OH-terminated amorphous SiO₂ (4.1 OH nm⁻²), band of the bend of OH bonded to Si (the lower in wavenumber of 2 such; 2 modes per cell) at the reacting site after the step O-H* + SiMe3(OMe) → O-SiMe2(OMe)* + CH4, in-plane cell area of 1.5 nm²
functional: DFT (PBEsol)
remark: not checked against measurements; one small patch, and a learned potential made the glass; the product may have lower forms
out-of-plane IR intensity per cell: 21 km/mol

pristine Si(001)(2×1), band of the As-H stretch of AsH2 bonded to Si (the lower in wavenumber of 2 such; one mode per cell) at the reacting site after the step AsH3(g) → AsH2* + H* (at the two atoms of one dimer (bare Si and bare C)), in-plane cell area of 2.4 nm²
functional: DFT (PBEsol)
remark: not checked against measurements; the product may have lower forms; rough, from few k-points
IR band intensity per simulation cell (sum over both field directions parallel to the surface): 42 km/mol

β-Si₃N₄(0001) surface terminated with 6.0 NH₂ and 6.0 NH per nm², band of the bend of NH bonded to Mo and Si (mixed with the Mo-N stretch of N bonded to C and Mo; one mode per cell) at the reacting site after the step N-H* + Mo(NtBu)2(NMe2)2 → N-Mo(NtBu)2(NMe2)* + HNMe2, in-plane cell area of 1.5 nm²
functional: r2SCAN+rVV10
remark: not checked against measurements; the product may have lower forms
out-of-plane IR intensity per cell: 52 km/mol